| compound | symmetry | functional | result |
|---|---|---|---|
| AsCuPdSbSr | P4/nmm, no. 129 | r²SCAN | resistivity times mean free path along worst axis 54.1 ×10⁻¹⁶ Ω m² |
| TaNi7Pt4 | P-1 | r²SCAN | resistivity times mean free path along worst axis 14.4 ×10⁻¹⁶ Ω m²; spin polarisation of current 22 % |
| Y3Mg3PtZn2 | P-62m | r²SCAN | resistivity times mean free path along worst axis 22.9 ×10⁻¹⁶ Ω m² |
| Ge₂Ni₃Sr | P6₃/mmc, no. 194 | r²SCAN | resistivity times mean free path along worst axis 147 ×10⁻¹⁶ Ω m² |